Simulation summary

compound  space group  method  remark  result
Ti4Be5Si3  P2/m  r2SCAN meta-GGA  -  decomposition energy ΔE$_d$ (compound minus competing phases) 40 meV per atom; D(E$_F$) 0.41 per eV per atom
CsCuAl$_2$Te$_4$  #40  r²SCAN+rVV10  -  decomposition energy ΔE$_d$ (compound minus competing phases) 18 meV per atom
Na$_2$ZnPbSn$_4$  #9  r2SCAN meta-GGA  with spin-orbit coupling  decomposition energy ΔE$_d$ (compound minus competing phases) 31 meV per atom
TiV$_2$O$_7$  #148  r²SCAN+U+rVV10  -  decomposition energy ΔE$_d$ (compound minus competing phases) 10 meV per atom
Nd3Ni2TaO9  P21/c  r²SCAN+U  -  decomposition energy ΔE$_d$ (compound minus competing phases) 2 meV per atom
WFe2B2  P4/mbm  r2SCAN meta-GGA  -  decomposition energy ΔE$_d$ (compound minus competing phases) 18 meV per atom; D(E$_F$) 0.38 per eV per atom
NiCu3Be4  Im-3m  r2SCAN meta-GGA  -  decomposition energy ΔE$_d$ (compound minus competing phases) 16 meV per atom; D(E$_F$) 0.32 per eV per atom
PtAu$_4$H  #166  r²SCAN+D4  -  decomposition energy ΔE$_d$ (compound minus competing phases) 28 meV per atom
KBaAu$_4$  #191  r2SCAN meta-GGA  -  decomposition energy ΔE$_d$ (compound minus competing phases) 16 meV per atom; D(E$_F$) 0.24 per eV per atom
vacancy-ordered double perovskite cesium chlorostannate  #225  r2SCAN meta-GGA  -  decomposition energy ΔE$_d$ (compound minus competing phases) -85 meV per atom
Li2MgSe2  R3m  r²SCAN+rVV10  -  decomposition energy ΔE$_d$ (compound minus competing phases) 29 meV per atom
Cu$_{11}$Zn$_3$GeS$_{15}$  #8  r2SCAN meta-GGA  -  decomposition energy ΔE$_d$ (compound minus competing phases) 18 meV per atom; D(E$_F$) 0.52 per eV per atom